With r2SCAN, we obtain for KBaAu2H6 in C2/c an intraband plasma frequency of 2.31 eV, a r.m.s. Fermi speed of 3.52 ×10⁵ m/s, a ρ0λ product of 34.8 ×10⁻¹⁶ Ω m², a lowest plasma frequency ωp of 1.34 eV, a maximum plasma frequency of 3.09 eV and a product of bulk resistivity and mean free path (ρ0λ) along the optimal axis of 21.2 ×10⁻¹⁶ Ω m².
Calculations on Ho3Al2 in P4_2/mnm with r2SCAN yield an intraband plasma frequency of 1.16 eV, a r.m.s. Fermi speed of 1.46 ×10⁵ m/s, a ρ0λ product of 58.6 ×10⁻¹⁶ Ω m², a lowest plasma frequency ωp of 1.14 eV, a maximum plasma frequency of 1.19 eV and a product of bulk resistivity and mean free path (ρ0λ) along the optimal axis of 58.4 ×10⁻¹⁶ Ω m².
With r2SCAN, we obtain for Ba2Ag3InGa4 in P-4m2 an intraband plasma frequency of 4.31 eV, a r.m.s. Fermi speed of 5.91 ×10⁵ m/s, a ρ0λ product of 16.3 ×10⁻¹⁶ Ω m², a lowest plasma frequency ωp of 3.10 eV, a maximum plasma frequency of 4.80 eV and a product of bulk resistivity and mean free path (ρ0λ) along the optimal axis of 12.7 ×10⁻¹⁶ Ω m².
Calculations on Dy2Mo3Si4 in P2_1/c with r2SCAN yield an intraband plasma frequency of 1.52 eV, a r.m.s. Fermi speed of 2.22 ×10⁵ m/s, a ρ0λ product of 52.8 ×10⁻¹⁶ Ω m², a lowest plasma frequency ωp of 1.40 eV, a maximum plasma frequency of 1.62 eV and a product of bulk resistivity and mean free path (ρ0λ) along the optimal axis of 47.0 ×10⁻¹⁶ Ω m².